Simulation summary

formula  theory  remark  result
vanadium on W's site beside a vacancy of Se in free-standing monolayer 2H-WSe2  rev-vdW-DF2  a carrier spreads over the cell; a lower bound, as the guest's own compounds aren't counted; not checked against measurements  E_f (q = 0, W-rich, μ_V = μ(bcc V)) 1.74 eV; E_f (q = 0, Se-rich, μ_V = μ(bcc V)) 1.00 eV
substitutional N at one S site next to a vacant S site in the same S plane of freestanding single-layer 2H-MoS₂  r2SCAN+rVV10  a lower bound, as the guest's own compounds aren't counted; not checked against measurements  neutral defect formation energy (Mo-rich, N from N₂ gas) 1.98 eV; neutral defect formation energy (S-rich, N from N₂ gas) 4.75 eV
Te substitutional at the S site of freestanding single-layer 2H-WS₂  r2SCAN+rVV10  not checked against measurements  formation energy in the 0 charge state from solid Te and α-S 1.37 eV
Br substitutional at the Se site of freestanding single-layer 2H-MoSe₂  r2SCAN+rVV10  a lower bound, as the guest's own compounds aren't counted; not checked against measurements  E^f[D^0] at the Mo-rich limit, with solid Br as the Br reservoir 0.37 eV; E^f[D^0] at the Se-rich limit, with solid Br as the Br reservoir 1.39 eV